Task: estimate the HSE06 result for tetragonal AgPd3Hf2 [#99] ([001] axis strained uniaxially by -0.5%).
Answer: cell volume per atom 17.3 Å³ per atom

Task: estimate the r2SCAN+rVV10 result for tetragonal HgAg2SiTe4 [#121].
Answer: cell volume per atom 31.0 Å³ per atom